First-principles data

## amorphous Al₂O₃ surface with OH at an areal density of 7.2 nm⁻², surface Al atom (bonded to 4 O, and to Si of the adsorbate; 1.4 Å below the adsorbate-free surface's top heavy atom) beside reacted SiH2 (turned into H3OSi (with OH from the slab, on Al)), θ = 0.90 nm⁻²
PBEsol ΔSCF on r2SCAN+rVV10 geometries results
remark: its lab check passed, but had no case like this; one small patch, and a learned potential made the glass; the surface is metastable, as it has a lower form; other products may be lower
Al 2p3/2 core-level shift with respect to the substrate line: 0.09 eV

## gas-phase reaction TeMe(OMe) → TeMe + OMe
a collision-limit estimate on r2SCAN-D4//PBE0-D3(BJ) results
remark: not checked against measurements; spin-orbit coupling is treated only roughly
log₁₀ of the upper-bound high-pressure-limit rate coefficient in s⁻¹ at 200 °C: -3.3
log₁₀ of the upper-bound high-pressure-limit rate coefficient in s⁻¹ at 300 °C: 0.3
log₁₀ of the upper-bound high-pressure-limit rate coefficient in s⁻¹ at 400 °C: 2.9

## α-Si3N4 (P31c), Hf on Si's site, on the 6c site with 4 N neighbours at a mean 1.74 Å
r2SCAN with HSE06 band edges results
remark: spin-orbit coupling matters here, and is left out; less sure for a partly filled d or f shell; the host's gap may be too narrow
(0/1-) charge transition level above the VBM: 5.31 eV
(0/1-) charge transition level below the CBM: 0.83 eV

## electron-induced loss of a singly charged chlorine cation from gas-phase ZnCl(O₂CH) leaving neutral Zn(O₂CH) and 2 free electrons
B2GP-PLYP-D3(BJ)//ωB97X-D3(BJ) results
remark: not checked against measurements
thermochemical threshold at 0 K: 17.21 eV

## zinc blende Si₀.₅Ge₀.₅, F at an interstitial site paired with a Si-site vacancy (Fᵢ–V_Si), chemically ordered alloy, total spin moment of 1 μ_B in the 0 charge state and 2 μ_B in the -1 charge state
DD-r2SCAN results
remark: the same atoms are lower as another defect; the spin is unsure
(0/1-) charge transition level above the VBM: 0.56 eV
(0/1-) charge transition level below the CBM: 0.54 eV

## P(OEt)3 adsorbed on α-cristobalite SiO2(101) with 4.9 single silanols per nm², associative (non-dissociative) adsorption at 0.61 nm⁻²
rev-vdW-DF2//r2SCAN+rVV10 results
remark: the same calculation in r2SCAN+rVV10 missed its lab check
energy of adsorption, negative when adsorption is favorable: -0.96 eV

## hydrogen-terminated silicon (111) surface (one H per topmost atom) after replacing 2.6 hydrogen atoms per square nanometer with chlorine, recoil ejection of Cl from the surface, Cl recoil perpendicular to and away from the surface, outermost site, 1 Cl–Si surface bond, cell area 1.15 nm², 0 K
RPBE on r2SCAN geometries results
remark: the same calculation in r2SCAN missed its lab check on differences between elements' cohesive energies
rigid dissociation energy for loss of neutral Cl (no atoms relaxed): 3.90 eV

## amorphous HfO2 with 6.7 OH per nm², HfCl4 adsorbed on a full inhibitor layer of acetic acid (bound by AcOH + OH* → C2H3O2* + H2O; 6.7 per nm²), less one molecule per cell,, 1.19 nm² cell
ωB97M-V//r2SCAN+rVV10 results
remark: not checked against measurements; one patch of a glass that a learned potential made
molecular adsorption energy (negative if bound): -1.81 eV

## cubic titanium nitride (Fm-3m), Al diffusion via vacancies, N-site substitutional–vacancy pair, vacancy also on the N site
PBEsol on r2SCAN geometries results
remark: not checked against measurements; activation energies built on it missed their lab check
activation energy for migration in three dimensions: 2.12 eV
maximum saddle-point energy of the dopant-moving jumps, with the lowest dopant–vacancy pair as zero: 1.25 eV

## bare ruthenium(0001), reaction [C4H10O3P]H* + Hf(MeCp)2Me(OMe) → [C4H10O3P]Hf(MeCp)2(OMe)* + CH4 (Hf(MeCp)2Me(OMe) = methoxo(methyl)bis(methylcyclopentadienyl)hafnium) at a full inhibitor layer of butylphosphonic acid (bound by BuPO3H2 → PC4H10O3* + ½ H2; 5.7 per nm²), simulation cell cross-section 1.57 nm²
r2SCAN+rVV10 results
remark: not checked against measurements; from a constrained structure, not a true saddle; its electronic state is in doubt; the reference layer relaxed to a lower form
ETS relative to the separated reactants: 6.19 eV
barrier height measured from the adsorbed state: 6.86 eV

## am-InGaZnO₄, H atom (no metal; nearest O at 1.99 and 2.55 Å; H at 0.774 Å) at an O vacancy holding two H (charge +1; as H2; the missing O was bonded to 2 In and 1 Ga; nearest metals In at 2.1 Å, Ga at 2.3 Å, In at 3.0 Å, Ga at 3.7 Å and Ga at 3.8 Å)
r2SCAN meta-GGA results
remark: not checked against measurements; a learned potential made the glass; it may ionize in a larger cell; this form is never the stable one in HSE06
isotropic ¹H HFCC: 94 MHz
principal ¹H hyperfine coupling constant of least magnitude: 92.0 MHz
¹H HFCC (intermediate-magnitude principal component): 93.0 MHz
largest-magnitude principal value of the ¹H hyperfine tensor: 97.0 MHz

## Ti on Hf's site in a stack of amorphous HfO2 and amorphous SiO2 between TiN(001) electrodes with 1.7 more O per nm², 2.1 Å from the electrode's outermost atomic layer at interface 1 with the amorphous HfO₂, bonded to 1 N plus 6 O, 8.6×10¹³ cm⁻²
LAK results
remark: one site in one model; includes a wider rearrangement of the stack; only its sign was checked against measurements
electron injection barrier shift (positive = EWF increase): -0.02 eV

## Cu_i in amorphous Al₃O₃N, charge state +1, averaged over cells
HSE06 on r2SCAN geometries results
remark: not checked against measurements; a learned potential made the glass
effective migration barrier over 10 Å, measured from the lowest site: 2.41 eV

## gaseous GeH3(iBu), name: isobutylgermane
binary-encounter-Bethe (BEB) theory on Hartree-Fock orbitals with an ωB97M-V threshold results
remark: not checked against measurements
total ionisation cross section σ_ion for 12 eV electrons: 0.234 Å²
total ionisation cross section σ_ion for 15 eV electrons: 1.70 Å²
total ionisation cross section σ_ion for 20 eV electrons: 5.19 Å²
total ionisation cross section σ_ion for 30 eV electrons: 10.3 Å²
total ionisation cross section σ_ion for 50 eV electrons: 14.4 Å²
total ionisation cross section σ_ion for 70 eV electrons: 15.1 Å²

## Cu2O(100) with 5.6 bridging OH per nm² (a model of copper's native oxide), reaction MoOCl4 → MoOCl3* + Cl*, 1.43 nm² cell
rev-vdW-DF2//r2SCAN+rVV10 results
remark: r2SCAN+rVV10 missed its lab check on barriers; a spin crossing wasn't calculated; an electron probably moves on adsorption
barrier height measured from the adsorbed state: 0.54 eV

## polar orthorhombic (Pca21) HfO2 with Y on 6.25% of the cation sites and compensating vacancies on 1.56% of the O sites, (001) film at -1% biaxial strain, one quasi-random Hf30Y2O63 cell, single domain, axis 1 the long one and 3 along the polarization as counted from fluorite
r2SCAN+rVV10 results
remark: not checked against measurements
piezoelectric coefficient e33: -1.09 C/m²
piezoelectric coefficient e31: -0.97 C/m²
piezoelectric coefficient e32: -1.38 C/m²
piezoelectric coefficient e15: -0.08 C/m²
piezoelectric coefficient e24: 0.68 C/m²

## antipolar orthorhombic (Pbca) HfO2 with Sc on 3.12% of the cation sites and Ta on 3.12% of the cation sites, stress-free, one quasi-random Hf30ScTaO64 cell
r2SCAN+rVV10 results
volume per cation: 32.78 Å3

## an SnS-type monolayer of GeSe, at +2% strain along the armchair axis with the other axis held, uniform polarization reversal at fixed lattice
r2SCAN meta-GGA results
remark: not checked against measurements
FE switching barrier height: 570.27 meV per 4-atom cell

## anatase (titanium dioxide), substitutional W impurity at the Ti site (WTi)
HSE06 hybrid DFT results
shortest W–O separation, defect charge +2: 1.88 Å
off-center distance of the W dopant, charge state +2: 0.00 Å
shortest W–O separation, defect charge +1: 1.93 Å
off-center distance of the W dopant, charge state +1: 0.01 Å

## silver cluster (n = 3) on a bare NiAl(110) substrate, lowest-lying isomer found, unreacted with the support
RPBE results
remark: the same calculation in r2SCAN+rVV10 missed its lab check
cluster binding energy per atom vs. separated adatoms on the surface (positive = bound): 0.02 eV
E_detach (one atom to an isolated adatom): 0.04 eV
formation energy per atom with respect to bulk metal: 0.03 eV
energy released per atom on forming the adsorbed cluster from free gas-phase atoms (positive if exothermic): 1.99 eV

## cubic tantalum carbide (Fm-3m), decohesion between adjacent (110) planes, cleaved between atomic layers 1.58 Å apart, each surface terminated by both Ta and C
r2SCAN meta-GGA results
remark: r2SCAN probably overstates the clean faces' magnetism
cohesive stress at a rigid separation of 0.15 Å: 28.6 GPa
cohesive stress at a rigid separation of 0.3 Å: 44.7 GPa
cohesive stress at a rigid separation of 0.45 Å: 52.0 GPa
cohesive stress at a rigid separation of 0.56 Å: 53.4 GPa
cohesive stress at a rigid separation of 0.6 Å: 53.3 GPa
cohesive stress at a rigid separation of 0.8 Å: 49.0 GPa

## SiMe3F adsorbed on bare Ge(100), with buckled dimers (p(2×2)), coverage 0.78 per nm², intact
r2SCAN+rVV10 results
length of the shortest adsorbate-to-surface F-Ge bond: 2.35 Å
largest change in silicon-fluorine bond length on adsorption: 0.041 Å

## Mo(110) bearing 3.6 terrace Cl per nm², etch step *MoOCl2 + *Cl → MoOCl3(g) (the Mo is an adatom, and takes Cl from the terrace), 1.12 nm^2 surface supercell
RPBE//r2SCAN+rVV10 results
remark: not checked against measurements; the product is barely a minimum
ΔE_rxn before desorption of the products: 0.91 eV

## cubic boron arsenide (F-43m), (110) APB, electron-doped to 10×10²⁰ free carriers/cm³, after lateral sliding from ideal registry
r2SCAN meta-GGA results
remark: not checked against measurements
planar fault energy: 237 mJ/m²